We ran rev-vdW-DF2 on CCCH$_{2}$O* → CCCHO* + H* on Cu(111) and found that its transition-state C–H bond length for the bond being broken is 1.63 Å, its modulus of the imaginary harmonic frequency of the transition structure on a rigid slab is 950 cm⁻¹, its net Bader charge of the adsorbate at the transition state is -1.07 e and its zero-point energy correction to the forward activation energy is -0.18 eV.

When wurtzite Al$_{0.67}$Sc$_{0.33}$N alloyed with La at 8.33% of the cation sites ((0001) film at +2% biaxial strain, one quasi-random Al28Sc16La4N48 cell, lowest unconstrained path found for polarization reversal in 48 formula units) is calculated with DFT (LDA) (remark: not checked against measurements), the energy barrier for polarization reversal is 44.8 meV per formula unit.

We ran r2SCAN ΔSCF on a nearest-neighbor As$_{\mathrm{Si}}$–S$_{\mathrm{O}}$ pair in α-quartz SiO$_{2}$ [P3$_{2}$21, no. 154] (charge +1, atom: S with 1 As at 2.10 Å and 1 Si at 2.14 Å, part of the defect) (remark: such values missed their lab check, which had only other elements) and found that its ΔE$_{B}$(S 2p) relative to S_O (q = 0) is 2.26 eV, its S 2p initial-state CLS vs. S_O (q = 0) is 2.52 eV and its final-state component of the S 2p CLS (vs. S_O with q = 0) is -0.26 eV.

We ran DFT-PBEsol on a single Cu adatom on Ru(0001) with Mg in a quarter of its top layer (remark: the same calculation in r2SCAN+rVV10 missed its lab check on metal adatoms; the added element's arrangement is assumed) and found that its E$_{ad}$, free-atom reference (negative for exothermic adsorption) is -3.765 eV.

When the etch step *Ga + *NH2 + HF(g) → *Ga-F + NH3(g) (HF turning NH2 into NH3) on GaN (0001) face bearing NH$_{3}$ on one in four first-layer Ga atoms and NH$_{2}$ on all the others (1.05 nm² cell) is calculated with HSE06-D3(BJ)//r2SCAN+rVV10 (remark: not checked against measurements; the polar slab has an unscreened field), the adsorption energy E$_{ads}$ prior to reaction, with negative values for exothermic adsorption is -0.45 eV, the overall reaction energy, separated reactants to separated products is -1.15 eV, the overall reaction energy at the most favorable site found, separated reactants to separated products is -1.15 eV and the energy of reaction from the isolated reactants to the adsorbed products, without desorption is 0.02 eV.

We ran PBE0-D3(BJ)//ωB97X-D3(BJ) on the gas-phase dissociation SiH2(NiPr2) → SiH2 + NiPr2 (remark: not checked against measurements) and found that its bond dissociation energy at 0 K is 3.02 eV.

We ran DFT-HSE06 on a stack of Al2O3 on As-terminated GaAs(001) (interface 1, the upper As-terminated (001) face of GaAs against Al2O3) (remark: one small model of the interface; this method missed its lab check) and found that its height of the GaAs valence band maximum above that of amorphous Al$_{2}$O$_{3}$ is 3.99 eV and its ΔE$_{C}$ = E$_{C}$(a-Al$_{2}$O$_{3}$) − E$_{C}$(GaAs) is 0.20 eV.

We ran ωB97M-V//r2SCAN+rVV10 on the reaction Hf(hfac)* + Hhfac(g) → Hf(hfac)2* + H* (on O) at a top Hf atom (originally bonded to 6 O) on bare monoclinic HfO2(-111) (1.31 nm² cell) (remark: not checked against measurements; a state may be metastable) and found that its ΔE$_{uptake}$ of the ligand is -2.49 eV.